orthorhombic Ca₃Ta₂Nb₄O₁₂ in Pmc2₁, orthorhombic was studied in Boltzmann equation in the hybrid HSE06, where its share of the lattice thermal conductivity that is tunnelling between modes at 300 K by the Boltzmann equation in HSE06 equals 37.06 % and its mean width of the phonons, as a share of their frequency, in HSE06 at 300 K equals 4.4 %.
Within Boltzmann equation in the hybrid HSE06, orthorhombic Pt₂GeP₂S in Pca2₁, orthorhombic is found to have a share of the lattice thermal conductivity that is tunnelling between modes at 300 K by the Boltzmann equation in HSE06 of 0.23 %, a ratio of the best direction's lattice thermal conductivity to the worst's at 300 K by the Boltzmann equation in HSE06 of 1.27, a lattice thermal conductivity in its worst direction at 300 K by the Boltzmann equation in HSE06 of 32.32 W/(m K), a mean width of the phonons, as a share of their frequency, at 300 K by the Boltzmann equation in HSE06 of 0.17 % and a mean lattice thermal conductivity in HSE06 at 300 K of 37.1 W/(m K).
orthorhombic barium digermanate in Cmce, orthorhombic was studied in Boltzmann equation in the hybrid HSE06, where its share of the lattice thermal conductivity that is tunnelling between modes at 300 K by the Boltzmann equation in HSE06 equals 8.07 %, its ratio of the best direction's lattice thermal conductivity to the worst's at 300 K by the Boltzmann equation in HSE06 equals 2.80, its lattice thermal conductivity in HSE06 at 300 K in the worst direction equals 2.00 W/(m K), its mean width of the phonons, as a share of their frequency, at 300 K by the Boltzmann equation in HSE06 equals 1.94 % and its mean lattice thermal conductivity at 300 K by the Boltzmann equation in HSE06 equals 4.11 W/(m K).
Within Boltzmann equation in the hybrid HSE06, monoclinic chromium(II) fluoride in P2₁/c, monoclinic is found to have a share of the lattice thermal conductivity that is tunnelling between modes at 300 K by the Boltzmann equation in HSE06 of 5.14 % and a mean width of the phonons, as a share of their frequency, in HSE06 at 300 K of 2.9 %.
Within Boltzmann equation in the hybrid HSE06, monoclinic Mg₂FeNb₂O₈ in C2/c, monoclinic is found to have a share of the lattice thermal conductivity that is tunnelling between modes at 300 K by the Boltzmann equation in HSE06 of 15.51 % and a mean width of the phonons, as a share of their frequency, at 300 K by the Boltzmann equation in HSE06 of 2.02 %.
Within Boltzmann equation in the hybrid HSE06, orthorhombic AgCdVO₄ in Pnma, orthorhombic is found to have a share of the lattice thermal conductivity that is tunnelling between modes at 300 K by the Boltzmann equation in HSE06 of 37.00 %, a ratio of the lattice thermal conductivity in HSE06 at 300 K in the best direction to that in the worst of 1.3, a lattice thermal conductivity in HSE06 at 300 K in the worst direction of 1.01 W/(m K), a mean width of the phonons, as a share of their frequency, in HSE06 at 300 K of 7.5 % and a mean lattice thermal conductivity at 300 K by the Boltzmann equation in HSE06 of 1.19 W/(m K).
Within Boltzmann equation in the hybrid HSE06, monoclinic Cu₂In₂Se₃S in C2, monoclinic is found to have a share of the lattice thermal conductivity that is tunnelling between modes at 300 K by the Boltzmann equation in HSE06 of 1.84 %, a ratio of the best direction's lattice thermal conductivity to the worst's at 300 K by the Boltzmann equation in HSE06 of 1.15, a lattice thermal conductivity in its worst direction at 300 K by the Boltzmann equation in HSE06 of 5.29 W/(m K), a mean width of the phonons, as a share of their frequency, at 300 K by the Boltzmann equation in HSE06 of 3.06 % and a mean lattice thermal conductivity in HSE06 at 300 K of 5.6 W/(m K).
monoclinic nickel metasilicate in C2/c, monoclinic was studied in Boltzmann equation in the hybrid HSE06, where its share of the lattice thermal conductivity that is tunnelling between modes at 300 K by the Boltzmann equation in HSE06 equals 10.29 % and its mean width of the phonons, as a share of their frequency, at 300 K by the Boltzmann equation in HSE06 equals 1.96 %.